- La2Ti4O11 (lanthanum titanium oxide) (P31c): DFT-r2SCAN crystal density 5.58 g/cm^3, energy relative to the most stable decomposition products 86 meV per atom, E_coh 6.85 eV per atom
- MnGeO4 (P21/c): DFT-HSE06 computed band-gap energy 2.66 eV
- Tl2GeTe3 (Pnma): HSEsol computed band-gap energy 0.69 eV
- GaSiO2N (C2/m), temperature: 300, bands: hse06, carriers: electrons, doping: 19: r²SCAN's bands fitted to HSE06's (with spin-orbit coupling) Eg used (HSE06+SOC) 5.07 eV